First-principles data

optB86b-vdW run on tetragonal Li2MgZrO4 (I-4m2) finished: calculated smallest direct gap = 3.297 eV